Calculated properties

compound, space group, case, functional, result, expt.
La2O3, R-3c, -, r²SCAN, density 6.14 g/cm³; cohesive energy 6.91 eV/atom, "La2O3 (P-3m1): cohesive energy = 7.04 eV per atom; La2O3 (hexagonal, P-3m1): density = 6.51 g/cm³ (X-ray)"
NaRhSi, Pnma, -, r²SCAN, shear modulus 41 GPa; Young's modulus 109 GPa, -
hexagonal W2Ni3Be, #194, -, GGA-PBE, bulk modulus 254 GPa, -
cubic MgIn2S4, #227, -, r²SCAN, computed least direct gap 2.21 eV, -
orthorhombic CaCuScTe3, #63, -, r2SCAN+rVV10, volume 26.2 Å³ per atom, -
rhombohedral Ba2LaTaO6, #148, -, HSE, formation energy -3.19 eV per atom, -
orthorhombic NaGaH4, #63, -, r²SCAN, computed least direct gap 5.55 eV, -
wurtzite MnO, -, start: r²SCAN, DFT (r2SCAN), band gap of the r2SCAN run from which G0W0 starts 0.64 eV, -